DFT results

Compound	System	Method	Remark	Reaction energy of the conversion [eV]
clean CoO(100)	reaction Co* + TiF4(g) → [1 Ti in Co's place, with 2 F adsorbed]* + CoF2(g) at a top Co atom (originally bonded to 5 O), 1.42 nm² surface cell	rev-vdW-DF2//r2SCAN+rVV10	not checked against measurements; its electronic state is in doubt	1.13